compound & case & theory & result \\
\hline
body-centered cubic Rb & - & PBE & density of states within about 0.2 eV of the Fermi energy 0.903 states/eV per atom; avg. Fermi velocity vF 7.341 10⁵ m/s \\
B2 NiZn & -3.6% uniaxial strain parallel to [001] & PBEsol & density of states within about 0.2 eV of the Fermi energy 0.487 states/eV per atom; avg. Fermi velocity vF 5.503 10⁵ m/s; uniaxial stress (+ tensile, − compressive) 0.098 GPa \\